DFT results

SiHCH2CHCH2 on a NiSi(010) surface terminated by both Ni and Si atoms (indexed with b < a < c) / rev-vdW-DF2 / net Bader charge of the adsorbate: -0.99 e / adsorption-induced work function shift Δφ for a surface area of 1.16 nm² per adsorbate: -0.38 eV / ω_max of the adsorbate (harmonic): 2978 cm^-1
amorphous In-Ga-Zn oxide (In:Ga:Zn = 3:1:1), O atom (neighbours Zn at 2.00 Å (which has 4 O), In at 2.10 Å (6 O), In at 2.17 Å (3 O); 2.48 Å from the defect) at an O vacancy with one H 2.7 Å away (charge -1; as H on metal; the missing O was bonded to 4 In; the metals nearest to the vacant site are In at 1.9 Å, In at 2.3 Å, In at 2.6 Å, In at 2.7 Å and In at 2.8 Å) / LAK on r²SCAN geometries (remark: such values missed their lab check; a learned potential made the glass; it may ionize in a larger cell; metals trap two of the electrons, and in HSE06 such forms are almost never as stable as charge +1) / oxygen-17 quadrupolar coupling C_Q: 4.86 MHz / EFG tensor asymmetry: 0.78